First-principles data

Calculations on polar o-Hf0.5Zr0.5O2 with 6.25% of the cations replaced by Ge ((111) film at -2% biaxial strain, one quasi-random Hf15Zr15Ge2O64 cell, uniform polarization reversal through the tetragonal structure) with DFT-LDA (remark: not checked against measurements; the tetragonal structure is distorted) yield a ferroelectric switching energy barrier of 22.1 meV per formula unit, an energy difference between the reversed and initial states at fixed dopant positions of -2.5 meV per formula unit and a half the switched polarization along c of 52.6 μC cm⁻².
With r2SCAN+rVV10, we obtain for Fe-substituted polar orthorhombic Hf0.5Zr0.5O2 with Fe on 18.8% of cation sites and 4.69% of the O sites vacant to compensate it (stress-free, one quasi-random Hf13Zr13Fe6O61 cell, lowest unconstrained path found for polarization reversal in 32 formula units) (remark: not checked against measurements; the path passes a structure below both polar states; the saddle is unconfirmed) a ferroelectric switching energy barrier of 25.4 meV per formula unit.
Calculations on (Zn, Hf)-codoped w-AlN with Zn on 8.33% and Hf on 8.33% of cation sites (stress-free, one quasi-random Al40Zn4Hf4N48 cell, lowest unconstrained path found for polarization reversal in 48 formula units) with DFT (PBEsol) (remark: not checked against measurements) yield a ferroelectric switching energy barrier of 80.7 meV per formula unit.
With r2SCAN meta-GGA, we obtain for wurtzite AlN with 8.33% La on the cation sublattice, the La atoms occupying only every other basal plane (stress-free, Al44La4N48 cell, uniform polarization reversal through the layered hexagonal structure) (remark: not checked against measurements) a ferroelectric switching energy barrier of 333.2 meV per formula unit, an energy difference between the reversed and initial states at fixed dopant positions of 0.0 meV per formula unit and a half the switched polarization along c of 128.3 μC cm⁻².
Calculations on polar orthorhombic (Pca21) Hf0.5Zr0.5O2 with Ga on 3.12% of the cation sites and Ta on 3.12% of the cation sites (stress-free, one quasi-random Hf15Zr15GaTaO64 cell, uniform polarization reversal through the tetragonal structure) with DFT-LDA (remark: not checked against measurements) yield a ferroelectric switching energy barrier of 42.7 meV per formula unit, an energy difference between the reversed and initial states at fixed dopant positions of 0.5 meV per formula unit and a half the switched polarization along c of 55.1 μC cm⁻².
With r2SCAN meta-GGA, we obtain for Sc-substituted polar orthorhombic ZrO2 with Sc on 6.25% of cation sites and 1.56% of the O sites vacant to compensate it ((001) film at -1% biaxial strain, one quasi-random Zr30Sc2O63 cell, lowest unconstrained path found for polarization reversal in 32 formula units) (remark: not checked against measurements; the path passes a structure below both polar states) a ferroelectric switching energy barrier of 28.3 meV per formula unit.
With r2SCAN+rVV10, we obtain for wurtzite ZnO containing 66.7 at.% magnesium relative to total cations ((0001) film at 0% biaxial strain, one quasi-random Mg32Zn16O48 cell, lowest unconstrained path found for polarization reversal in 48 formula units) (remark: not checked against measurements) a ferroelectric switching energy barrier of 59.2 meV per formula unit.
With r2SCAN meta-GGA, we obtain for wurtzite AlN with 25% In on the cation sublattice, the In atoms occupying only every other basal plane (stress-free, Al36In12N48 cell, uniform polarization reversal through the layered hexagonal structure) (remark: not checked against measurements) a ferroelectric switching energy barrier of 391.4 meV per formula unit, an energy difference between the reversed and initial states at fixed dopant positions of 0.1 meV per formula unit and a half the switched polarization along c of 130.2 μC cm⁻².
With r2SCAN+rVV10, we obtain for wurtzite Ga0.75Sc0.25N with B on 2.08% of the cation sites (stress-free, one quasi-random Ga35Sc12BN48 cell, lowest unconstrained path found for polarization reversal in 48 formula units) (remark: not checked against measurements) a ferroelectric switching energy barrier of 85.5 meV per formula unit.
Calculations on orthorhombic Pca2_1 Hf0.5Zr0.5O2 doped with Ge on 3.12% of the cation sites, with uncompensated vacancies on 3.12% of the O sites (stress-free, one quasi-random Zr16Hf15GeO62 cell, uniform polarization reversal with oxygen crossing the cation planes, through Pbcm) with r2SCAN+rVV10 (remark: not checked against measurements) yield a ferroelectric switching energy barrier of 133.2 meV per formula unit, an energy difference between the reversed and initial states at fixed dopant positions of 14.6 meV per formula unit and a half the switched polarization along c of 66.7 μC cm⁻².
Calculations on wurtzite Al0.75Sc0.25N containing 8.33 at.% boron relative to total cations ((0001) film at -3% biaxial strain, one quasi-random Al32Sc12B4N48 cell, lowest unconstrained path found for polarization reversal in 48 formula units) with r2SCAN meta-GGA (remark: not checked against measurements) yield a ferroelectric switching energy barrier of 55.2 meV per formula unit.
Calculations on polar o-Hf0.5Zr0.5O2 with 3.12% of the cations replaced by Te (stress-free, one quasi-random Zr16Hf15TeO64 cell, uniform polarization reversal through the tetragonal structure) with HSE06 on r2SCAN+rVV10 geometries (remark: not checked against measurements) yield a ferroelectric switching energy barrier of 65.4 meV per formula unit.
With HSE06 on r2SCAN+rVV10 geometries, we obtain for polar o-Hf0.5Zr0.5O2 with 6.25% of the cations replaced by Ce ((111) film at +2% biaxial strain, one quasi-random Hf15Zr15Ce2O64 cell, uniform polarization reversal through the tetragonal structure) (remark: not checked against measurements; the tetragonal structure is distorted) a ferroelectric switching energy barrier of 33.8 meV per formula unit.
Calculations on Hf0.5Zr0.5O2:(V,N) in the polar Pca2₁ phase, 6.25% cation-site V and 3.12% anion-site N (stress-free, one quasi-random Hf15Zr15V2O62N2 cell, uniform polarization reversal with oxygen crossing the cation planes, through Pbcm) with r2SCAN meta-GGA (remark: not checked against measurements) yield a ferroelectric switching energy barrier of 150.9 meV per formula unit, an energy difference between the reversed and initial states at fixed dopant positions of 1.2 meV per formula unit and a half the switched polarization along c of 73.9 μC cm⁻².
With r2SCAN meta-GGA, we obtain for Cd-substituted polar orthorhombic HfO2 with Cd on 3.12% of cation sites and 1.56% of the O sites vacant to compensate it (stress-free, one quasi-random Hf31CdO63 cell, uniform polarization reversal with the polar and spacer layers swapping roles) (remark: not checked against measurements; another path to the same state is lower) a ferroelectric switching energy barrier of 74.6 meV per formula unit.
Calculations on orthorhombic Pca2_1 Hf0.5Zr0.5O2 with La and Y on 3.12% and 3.12% of the cation sites and compensating V_O on 1.56% of the O sites (stress-free, one quasi-random Hf15Zr15LaYO63 cell, uniform polarization reversal through the tetragonal structure) with DFT-LDA (remark: not checked against measurements) yield a ferroelectric switching energy barrier of 48.5 meV per formula unit, an energy difference between the reversed and initial states at fixed dopant positions of 28.5 meV per formula unit and a half the switched polarization along c of 50.3 μC cm⁻².
Calculations on wurtzite Al0.67Sc0.33N containing 4.17 at.% boron relative to total cations (stress-free, one quasi-random Al30Sc16B2N48 cell, uniform polarization reversal through the layered hexagonal structure) with r2SCAN meta-GGA (remark: not checked against measurements) yield a ferroelectric switching energy barrier of 121.7 meV per formula unit and an energy difference between the reversed and initial states at fixed dopant positions of 1.4 meV per formula unit.
Calculations on wurtzite GaN with In on 33.3% of the cation sites ((0001) film at +2% biaxial strain, one quasi-random Ga32In16N48 cell, lowest unconstrained path found for polarization reversal in 48 formula units) with r2SCAN+rVV10 (remark: not checked against measurements) yield a ferroelectric switching energy barrier of 100.8 meV per formula unit.
Calculations on oxygen-deficient ferroelectric o-phase Hf0.75Zr0.25O2 (Pca2_1), uncompensated, O-site vacancy fraction 1.56% (stress-free, one quasi-random Hf24Zr8O63 cell, uniform polarization reversal through the tetragonal structure) with DFT-LDA (remark: not checked against measurements) yield a ferroelectric switching energy barrier of 66.2 meV per formula unit, an energy difference between the reversed and initial states at fixed dopant positions of 0.8 meV per formula unit and a half the switched polarization along c of 57.6 μC cm⁻².
Calculations on oxygen-deficient ferroelectric o-phase Hf0.25Zr0.75O2 (Pca2_1), uncompensated, O-site vacancy fraction 1.56% (stress-free, one quasi-random Zr24Hf8O63 cell, uniform polarization reversal with the polar and spacer layers swapping roles) with r2SCAN meta-GGA (remark: not checked against measurements) yield a ferroelectric switching energy barrier of 49.6 meV per formula unit, an energy difference between the reversed and initial states at fixed dopant positions of 8.5 meV per formula unit and a half the switched polarization along c of 52.2 μC cm⁻².
With HSE06 on r2SCAN+rVV10 geometries, we obtain for wurtzite GaN containing 33.3 at.% dysprosium relative to total cations (stress-free, one quasi-random Ga32Dy16N48 cell, uniform polarization reversal through the layered hexagonal structure) (remark: not checked against measurements) a ferroelectric switching energy barrier of 268.0 meV per formula unit.
With r2SCAN meta-GGA, we obtain for wurtzite Al0.75Sc0.25N with La on 16.7% of the cation sites ((0001) film at -1% biaxial strain, one quasi-random Al28Sc12La8N48 cell, lowest unconstrained path found for polarization reversal in 48 formula units) (remark: not checked against measurements; the path passes a structure below both polar states; the saddle is unconfirmed) a ferroelectric switching energy barrier of 18.9 meV per formula unit.
With r2SCAN meta-GGA, we obtain for (Ca, Zr)-codoped w-GaN with Ca on 16.7% and Zr on 16.7% of cation sites (stress-free, one quasi-random Ga32Ca8Zr8N48 cell, uniform polarization reversal through the layered hexagonal structure) (remark: not checked against measurements) a ferroelectric switching energy barrier of 245.9 meV per formula unit, an energy difference between the reversed and initial states at fixed dopant positions of -2.5 meV per formula unit and a half the switched polarization along c of 112.9 μC cm⁻².
Calculations on polar orthorhombic (Pca21) Hf0.5Zr0.5O2 with Gd on 6.25% of the cation sites and Ta on 6.25% of the cation sites (stress-free, one quasi-random Hf14Zr14Gd2Ta2O64 cell, uniform polarization reversal through the tetragonal structure) with r2SCAN meta-GGA (remark: not checked against measurements; probably an upper bound) yield a ferroelectric switching energy barrier of 52.1 meV per formula unit.
With DFT (PBEsol), we obtain for wurtzite GaN containing 16.7 at.% boron relative to total cations ((0001) film at -2% biaxial strain, one quasi-random Ga40B8N48 cell, lowest unconstrained path found for polarization reversal in 48 formula units) (remark: not checked against measurements) a ferroelectric switching energy barrier of 114.1 meV per formula unit.
Calculations on (Mg, Nb)-codoped w-GaN with Mg on 16.7% and Nb on 8.33% of cation sites (stress-free, one quasi-random Ga36Mg8Nb4N48 cell, lowest unconstrained path found for polarization reversal in 48 formula units) with DFT-LDA (remark: not checked against measurements) yield a ferroelectric switching energy barrier of 100.1 meV per formula unit.
With DFT (PBEsol), we obtain for Pb-substituted polar orthorhombic ZrO2 with Pb on 9.38% of cation sites and 4.69% of the O sites vacant to compensate it (stress-free, one quasi-random Zr29Pb3O61 cell, lowest unconstrained path found for polarization reversal in 32 formula units) (remark: not checked against measurements) a ferroelectric switching energy barrier of 40.5 meV per formula unit.
With r2SCAN+rVV10, we obtain for polar orthorhombic (Pca21) HfO2 ((001) film at -1% biaxial strain, lowest unconstrained path found for polarization reversal in 32 formula units) (remark: not checked against measurements) a ferroelectric switching energy barrier of 35.9 meV per formula unit.
Calculations on (Ca, Ta)-codoped w-AlN with Ca on 8.33% and Ta on 4.17% of cation sites (stress-free, one quasi-random Al42Ca4Ta2N48 cell, uniform polarization reversal through the layered hexagonal structure) with DFT (PBEsol) (remark: not checked against measurements) yield a ferroelectric switching energy barrier of 151.7 meV per formula unit, an energy difference between the reversed and initial states at fixed dopant positions of 2.8 meV per formula unit and a half the switched polarization along c of 124.6 μC cm⁻².
With DFT-LDA, we obtain for In-substituted polar orthorhombic HfO2 with In on 12.5% of cation sites and 3.12% of the O sites vacant to compensate it (stress-free, one quasi-random Hf28In4O62 cell, uniform polarization reversal with the polar and spacer layers swapping roles) (remark: not checked against measurements) a ferroelectric switching energy barrier of 64.5 meV per formula unit, an energy difference between the reversed and initial states at fixed dopant positions of 26.8 meV per formula unit and a half the switched polarization along c of 47.2 μC cm⁻².
With DFT-LDA, we obtain for wurtzite AlN with Sc on 27.1% of the cation sites (stress-free, one quasi-random Al35Sc13N48 cell, uniform polarization reversal through the layered hexagonal structure) (remark: not checked against measurements) a ferroelectric switching energy barrier of 70.5 meV per formula unit and an energy difference between the reversed and initial states at fixed dopant positions of 2.7 meV per formula unit.
With HSE06 on r2SCAN+rVV10 geometries, we obtain for polar orthorhombic (Pca21) Hf0.5Zr0.5O2 with Sn on 12.5% of the cation sites (stress-free, one quasi-random Hf14Zr14Sn4O64 cell, uniform polarization reversal with oxygen crossing the cation planes, through Pbcm) (remark: not checked against measurements) a ferroelectric switching energy barrier of 179.8 meV per formula unit.